First-principles data

P impurity at the coincidence-matched Cu(111)/bilayer-graphene heterointerface, one solute atom per 0.66 nm², matched at 12:13 surface cells, rotated by 16.1°, graphene strained by -1.5% and -1.5%; r2SCAN+rVV10 (remark: the same calculation in r2SCAN missed its lab check; an idealized interface, with no sites tried inside the graphene); Rice-Wang strengthening energy η per solute atom (η < 0 for embrittlement, solute on the graphene side after separation): 4.42 eV; change in the work of separation per unit interface area, solute segregated to the graphene fracture surface: 1.08 J/m2
m-ZrO<sub>2</sub>, Co substitutional on Zr (CoZr), charge +2, spin 5/2, about C1 symmetry, nucleus: O with 1 Co at 1.92 Å and 3 Zr at 2.21 to 2.40 Å, 1.92 Å from the atom with the most spin; HSE06 (remark: a lower, rearranged state exists; the ground state is unsure); oxygen-17 hyperfine interaction tensor eigenvalue closest to zero: -0.36 MHz; ¹⁷O HFC principal value A<sub>ii</sub> (second largest in magnitude): -4.74 MHz; largest-magnitude principal value of the ¹⁷O hyperfine tensor: -7.15 MHz; core correction A<sub>1c</sub> to the ¹⁷O Fermi-contact hyperfine coupling: 1.59 MHz
bare hexagonal La<sub>2</sub>O<sub>3</sub>(0001) surface, surface O atom (bonded to 4 La; 1.1 Å below the adsorbate-free surface's top heavy atom) beside reacted SiH2I2 (split into H2ISi (on La and O) and I (on La)), coverage 0.83 per nm²; r2SCAN on r2SCAN+rVV10 geometries (remark: other products may be lower; a little less sure, as it converged slowly); O Bader charge (core-hole state, incl. hole charge): -0.85 e
bare Ag(111), ordered monolayer of the amine C8H19N (R-NH2 → RNH2*, R = octyl), 5.56 molecules per nm², 2 per cell; BEEF-vdW on rev-vdW-DF2 geometries (remark: not checked against measurements; not every molecule is bonded to the surface); monolayer formation energy per molecule from the uncoated substrate and the vapor (negative values favorable): -0.72 eV
wurtzite CdSe [P63mc], interstitial K, with the pure elements as reservoirs; rev-vdW-DF2 with HSE06 band edges (remark: a lower state may be missing; not checked against measurements); formation energy for E<sub>F</sub> in the middle of the band gap: -1.06 eV; lowest-formation-energy charge state at midgap: 1 e
a Si vacancy near the interface of Al2O3 on 4H-SiC(0001), 5.9 Å into the 4H-SiC from interface 1, the Si face, (0001), of 4H-SiC against Al2O3, at a site bonded to 4 C; HSE06 (remark: one site in one model; the defect moves or rebonds away from this site; this method missed its lab check); Fermi level above the amorphous Al<sub>2</sub>O<sub>3</sub> VBM at which charge states +1 and 0 have equal formation energy: 3.53 eV; CTL (+1/0) depth below the a-Al<sub>2</sub>O<sub>3</sub> CBM: 1.91 eV; 0/-1 trap level above the valence band edge of 4H-SiC: 2.07 eV; E<sub>C</sub> − ε(0/-1) of 4H-SiC: 1.07 eV; Fermi level above the amorphous Al<sub>2</sub>O<sub>3</sub> VBM at which charge states 0 and -1 have equal formation energy: 3.56 eV; CTL (0/-1) depth below the a-Al<sub>2</sub>O<sub>3</sub> CBM: 1.87 eV
the reaction Ir(C2H4)2(Cp)* → Ir(C2H4)(Cp)* + C2H4* on Ir(211) precovered with 7.7 CO per nm², 1.82 nm² cell; r2SCAN+rVV10//rev-vdW-DF2 (remark: the same calculation in rev-vdW-DF2 missed its lab check on clean surfaces' barriers; any barrier to entering the layer is left out); saddle-point energy with respect to the gaseous reactant: -2.25 eV
dissociation of adsorbed HCOOH into adsorbed CHOH and O on CH<sub>2</sub>CHCH<sub>2</sub>-precovered Mo(110) (2.7 CH<sub>2</sub>CHCH<sub>2</sub> per nm²), 1.12 nm² cell; r2SCAN+rVV10//rev-vdW-DF2 (remark: the same calculation in rev-vdW-DF2 missed its lab check on clean surfaces' barriers; any barrier to entering the layer is left out); saddle-point energy with respect to the gaseous reactant: -1.29 eV
O vacancy in the vicinity of the a-HfO<sub>2</sub>/a-La<sub>2</sub>O<sub>3</sub> interface, 5.7 Å into the amorphous La2O3 from interface 1, at a site bonded to 4 La; HSE06 (remark: one site in one model; this method missed its lab check); Fermi-contact term A<sub>iso</sub> for La-139, atom of highest spin density, q = +1: 469.8 MHz
beta-Ga2O3 [C2/m], In on Ga's site next to Ti on Ga's site, charge +1, on the Ga site with 6 O at 1.94 to 2.07 Å; r2SCAN; Q_O (Bader, single atom at r = 3.3 Å from the defect centre): -1.23 e; O Bader charge (mean of 2 atoms, 3.4 Å from defect centre): -1.30 e; Q_O (Bader, single atom at r = 3.5 Å from the defect centre): -1.30 e; Q_O (Bader, single atom at r = 3.7 Å from the defect centre): -1.29 e; Q_Ga (Bader, single atom at r = 4.1 Å from the defect centre): 2.00 e; Q_Ga (Bader, single atom at r = 4.2 Å from the defect centre): 2.00 e
low-density non-crystalline InGaZnO<sub>4</sub> (mass density 4.75 g/cm³), O atom (neighbours Ga at 1.87 Å (which has 4 O), In at 2.07 Å (5 O), In at 2.24 Å (6 O); 1.81 Å from the defect) at an O vacancy (charge +2; the missing O was bonded to 2 In and 1 Ga; nearest metals Ga at 2.1 Å, In at 2.3 Å, In at 3.2 Å, In at 3.2 Å and Zn at 4.0 Å), 1 eV broadening, energy scale calibrated to ZnO's measured peak; LAK with a full core hole on r2SCAN geometries (remark: not checked against measurements; a learned potential made the glass; includes a lasting rearrangement of the glass); maximum cross-section σ<sub>max</sub> of the 1st of 4 O K-edge absorption peaks: 1.06 Mb; O K-edge XAS intensity at the top of peak 2 of 4 (as a cross section): 0.88 Mb; O K-edge NEXAFS cross section at the 3rd of 4 maxima: 0.56 Mb; O K-edge XAS intensity at the top of peak 4 of 4 (as a cross section): 0.50 Mb
gas-phase protolysis Sc(Me-amd)Cp2 + N2H4 → Sc(NH2NH)Cp2 + HMe-amd, HMe-amd: N,N'-dimethylacetamidine, Me-amd: N,N'-dimethylacetamidinate; ωB97X-D3(BJ); Sc–N interatomic distance for the bond that reacts in the first reactant: 2.18 Å; Mayer bond order of the reacting Sc-N bond in the first reactant: 1.16; net charge on the Sc atom in reactant 1 by Hirshfeld partitioning: 0.42 e; length of the reacting H–N bond in the second reactant: 1.02 Å; Mayer bond index for the H-N bond that reacts in the second reactant: 0.99
Pca2₁ HfO<sub>2</sub>:C (3.12% anion-site substitution, 3.12% of O sites vacant for charge compensation), stress-free, Hf32C2O60 cell, single domain, axis 1 the long one and 3 along the polarization as counted from fluorite; PBEsol (remark: not checked against measurements); stiffness tensor element c<sub>11</sub>: 386 GPa; stiffness tensor element c<sub>22</sub>: 380 GPa; stiffness tensor element c<sub>33</sub>: 378 GPa; stiffness tensor element c<sub>23</sub>: 130 GPa; stiffness tensor element c<sub>13</sub>: 122 GPa; stiffness tensor element c<sub>12</sub>: 155 GPa
aqueous Si-Si bond oxidation reaction Si(SiH<sub>3</sub>)(OH)<sub>2</sub>-SiH<sub>3</sub> + H<sub>2</sub>O<sub>2</sub> (cluster model of silicon), 1 further explicit water, etchant at 1 mol/L, multistep oxidation; r2SCAN-D4/SMD//B3LYP-D4 (remark: this method missed its lab check; the change with temperature is unreliable); lg(k/s⁻¹) per bond from Eyring theory at 80 °C and c(etchant) = 1 mol/L: -2.3
Al<sub>8</sub>Mo<sub>3</sub> [C2/m], complex of an interstitial C atom and a vacancy on the Mo sublattice (C<sub>i</sub>–V<sub>Mo</sub>), vacancy on the 4i Mo site, in a hole beside the vacant site, cell with β = 101°; PBEsol + defect scattering theory (remark: not checked against measurements; only the initial slope, as a whole at.% may add far less; may not be converged with the cell's size); orientationally averaged specific residual resistivity (dilute limit): 11300 μΩ cm per at.%
metathesis reaction WH(CH<sub>3</sub>)<sub>5</sub> + AlH<sub>3</sub> → WH<sub>2</sub>(CH<sub>3</sub>)<sub>4</sub> + AlH<sub>2</sub>(CH<sub>3</sub>) in the gas phase; PW6B95-D3(BJ)//ωB97X-D3(BJ) (remark: not checked against measurements; the saddle lies below the separated products); enthalpy barrier at 298 K with respect to the free reactants on the singlet potential energy surface: -127.9 kJ mol⁻¹